DFT results

We ran DFT (r2SCAN) on an O atom (bonded to 1 In, 1 Ga and 1 Zn; 2.82 Å from the defect) at an O vacancy holding two H (charge 0; as two H on metals; the missing O was bonded to 2 Ga and 1 Zn; nearest metals Zn at 1.9 Å, Ga at 1.9 Å, Ga at 2.1 Å, Ga at 3.0 Å and Ga at 3.1 Å) in amorphous phase of In-Ga-Zn-O with 1:1:4 cation stoichiometry (remark: not checked against measurements; a learned potential made the glass; includes a lasting rearrangement of the glass; with the core hole its sign may differ) and found that its initial-state O 1s binding-energy shift (relative to its element's mean in the defect-free film) is -0.16 eV and its initial-state O 1s binding-energy shift (relative to the same atom without the defect) is -0.13 eV.